First-principles data

crystal & space group & theory & net spin moment [μ_B/atom] \\
\hline
cesium potassium gallium antimonide (Cs$_2$KGaSb$_2$) & Ibam & r2SCAN+rVV10 & 0.00 \\
Ba2AlSbTe2 & Pnma & r2SCAN+rVV10 & 0.00 \\
NbPtSn intermetallic & F-43m & r²SCAN & 0.33 \\
ZrTaN3 & Cmcm & GGA-PBEsol & 0.00 \\